Computed values

Q: What does DFT-PBE give for the V_N^{0} defect in Nb3TiC2N2 (P-6m2) (32-atom cell, chemical potentials of the pure elements)?
A: The defect formation energy is 2.0 eV.